* alpha-SnO (P4/nmm), Sc on Sn's site: HSE06 hybrid DFT distance from the Sc atom to its nearest neighbour, O (charge +1) 2.03 Å, displacement of the Sc atom from the lattice site (charge +1) 0.31 Å
* monoclinic zirconium(IV) oxide, scandium on the zirconium site: DD-RSH-CAM (remark: this charge state isn't settled) distance from the Sc atom to its nearest neighbour, O (charge -1) 2.07 Å, displacement of the Sc atom from the lattice site (charge -1) 0.03 Å
* cubic ceric oxide, scandium on the cerium site: HSE06 hybrid DFT distance from the Sc atom to its nearest neighbour, O (charge +2) 2.05 Å, displacement of the Sc atom from the lattice site (charge +2) 0.42 Å, distance from the Sc atom to its nearest neighbour, O (charge +1) 2.08 Å, displacement of the Sc atom from the lattice site (charge +1) 0.39 Å, distance from the Sc atom to its nearest neighbour, O (charge -1) 2.30 Å, displacement of the Sc atom from the lattice site (charge -1) 0.02 Å
* hexagonal lanthanum sesquioxide (P-3m1), scandium on the lanthanum site: HSE06 hybrid DFT distance from the Sc atom to its nearest neighbour, O (charge +2) 1.99 Å, displacement of the Sc atom from the lattice site (charge +2) 0.43 Å, distance from the Sc atom to its nearest neighbour, O (charge 0) 2.01 Å, displacement of the Sc atom from the lattice site (charge 0) 0.50 Å, distance from the Sc atom to its nearest neighbour, O (charge -1) 2.00 Å, displacement of the Sc atom from the lattice site (charge -1) 0.48 Å
* ordered Hf0.5Zr0.5O2 (Cmmm), scandium on the hafnium site: DD-RSH-CAM distance from the Sc atom to its nearest neighbour, O (charge +1) 1.99 Å, displacement of the Sc atom from the lattice site (charge +1) 0.29 Å, distance from the Sc atom to its nearest neighbour, O (charge 0) 2.03 Å, displacement of the Sc atom from the lattice site (charge 0) 0.14 Å, distance from the Sc atom to its nearest neighbour, O (charge -1) 2.12 Å, displacement of the Sc atom from the lattice site (charge -1) 0.00 Å
* ZnInGaO4 (R3m), Sc on In's site: r2SCAN meta-GGA distance from the Sc atom to its nearest neighbour, O (charge 0) 2.14 Å, displacement of the Sc atom from the lattice site (charge 0) 0.01 Å
* magnesium monoxide, scandium on the magnesium site: r2SCAN meta-GGA (remark: this charge state isn't settled) distance from the Sc atom to its nearest neighbour, O (charge 0) 2.14 Å, displacement of the Sc atom from the lattice site (charge 0) 0.00 Å
* α-quartz SiO2 (P3221), Sc on Si's site: HSE06 hybrid DFT (remark: this charge state isn't settled) distance from the Sc atom to its nearest neighbour, O (charge 0) 1.88 Å, displacement of the Sc atom from the lattice site (charge 0) 0.38 Å, distance from the Sc atom to its nearest neighbour, O (charge -1) 1.92 Å, displacement of the Sc atom from the lattice site (charge -1) 0.19 Å